First-principles data

* Ge(100)-(2×1):H, one H per surface dimer atom, reaction Ge-H* + InMe3 → Ge-Me* + InHMe2 (ligand's swap with surface hydrogen), 1.28 nm² cell: transition-state theory on HSE06-D3(BJ)//r2SCAN+rVV10 (remark: not checked against measurements) log10 of the rate of crossing the barrier in s⁻¹ (from the gas at 1 Torr, per free site, 100 °C) -8.8, log10 of the rate of crossing the barrier in s⁻¹ (from the gas at 1 Torr, per free site, 200 °C) -7.0, log10 of the rate of crossing the barrier in s⁻¹ (from the gas at 1 Torr, per free site, 300 °C) -5.8, log10 of the rate of crossing the barrier in s⁻¹ (from the gas at 1 Torr, per free site, 400 °C) -4.9, log10 of the rate constant of crossing the barrier in s⁻¹ (from the adsorbed state, 100 °C) -4.7, log10 of the rate constant of crossing the barrier in s⁻¹ (from the adsorbed state, 200 °C) -1.0
* α-cristobalite SiO2(101) surface with 4.9 single silanol groups/nm², reaction O-SnMe3* + H2O → O-SnMe2(OH)* + CH4 (co-reactant's ligand exchange; following O-H* + SnMe4 → O-SnMe3* + CH4; the grafted Sn is bonded to one O of the surface), 1.63 nm² cell: transition-state theory on HSE06-D3(BJ)//r2SCAN+rVV10 with a ωB97M-V cluster correction (remark: r2SCAN+rVV10 missed its lab check on barriers) log10 of the rate of crossing the barrier in s⁻¹ (from the gas at 1 Torr, per free site, 100 °C) -11.0, log10 of the rate of crossing the barrier in s⁻¹ (from the gas at 1 Torr, per free site, 200 °C) -8.2, log10 of the rate of crossing the barrier in s⁻¹ (from the gas at 1 Torr, per free site, 300 °C) -6.4, log10 of the rate of crossing the barrier in s⁻¹ (from the gas at 1 Torr, per free site, 400 °C) -5.1, log10 of the rate constant of crossing the barrier in s⁻¹ (from the adsorbed state, 100 °C) -8.5, log10 of the rate constant of crossing the barrier in s⁻¹ (from the adsorbed state, 200 °C) -3.9
* H-covered AlN(0001)-2×2 with N adatoms, reaction GeH4(g) + H* → GeH3* + H2(g) (exchange with a surface group; the molecule's H atom bonds to the surface group's H atom, and the rest of the molecule stays on the surface) at a surface N adatom, 1.00 nm² cell: transition-state theory on rev-vdW-DF2//r2SCAN+rVV10 (remark: not checked against measurements) log10 of the rate of crossing the barrier in s⁻¹ (from the gas at 1 Torr, per free site, 1100 °C) -6.1, log10 of the rate of crossing the barrier in s⁻¹ (from the gas at 1 Torr, per free site, 1350 °C) -4.6, log10 of the rate of crossing the barrier in s⁻¹ (from the gas at 1 Torr, per free site, 1600 °C) -3.5
* (0001)-oriented beta-Si3N4 with surface concentrations of 6.0 NH2/nm2 and 6.0 NH/nm2, reaction N-H* + AlHMe2 → N-AlMe2* + H2 (first ligand exchange), 1.50 nm² cell: transition-state theory on HSE06-D3(BJ)//r2SCAN+rVV10 with a ωB97M-V cluster correction (remark: r2SCAN+rVV10 missed its lab check on barriers) log10 of the rate of crossing the barrier in s⁻¹ (from the gas at 1 Torr, per free site, 400 °C) 1.6, log10 of the rate constant of crossing the barrier in s⁻¹ (from the adsorbed state, 100 °C) -4.0, log10 of the rate constant of crossing the barrier in s⁻¹ (from the adsorbed state, 200 °C) -0.4, log10 of the rate constant of crossing the barrier in s⁻¹ (from the adsorbed state, 300 °C) 1.9, log10 of the rate constant of crossing the barrier in s⁻¹ (from the adsorbed state, 400 °C) 3.5
* clean InAs(001)(2×4)-β2, reaction SiH4(g) → SiH3* + H* (dissociative adsorption) at the two atoms of one dimer (bare As and bare As), the dimer is a top one, 2.96 nm² cell: transition-state theory on rev-vdW-DF2//r2SCAN+rVV10 (remark: r2SCAN+rVV10 missed its lab check on barriers) log10 of the rate of crossing the barrier in s⁻¹ (from the gas at 1 Torr, per free site, 400 °C) -6.7, log10 of the rate of crossing the barrier in s⁻¹ (from the gas at 1 Torr, per free site, 550 °C) -4.8, log10 of the rate of crossing the barrier in s⁻¹ (from the gas at 1 Torr, per free site, 700 °C) -3.4, log10 of the rate constant of crossing the barrier in s⁻¹ (from the adsorbed state, 400 °C) 0.5, log10 of the rate constant of crossing the barrier in s⁻¹ (from the adsorbed state, 550 °C) 2.6
* β-ZrF4 (100) surface, ligand transfer F* + HBr → Br* + HF, which hands Br to a top Zr atom (originally bonded to 6 F), 1.54 nm² cell: transition-state theory on RPBE//r2SCAN+rVV10 (remark: r2SCAN+rVV10 missed its lab check on barriers; a barrierless path may exist) log10 of the rate of crossing the barrier in s⁻¹ (from the gas at 1 Torr, per free site, 150 °C) -4.8, log10 of the rate of crossing the barrier in s⁻¹ (from the gas at 1 Torr, per free site, 250 °C) -3.5, log10 of the rate of crossing the barrier in s⁻¹ (from the gas at 1 Torr, per free site, 350 °C) -2.6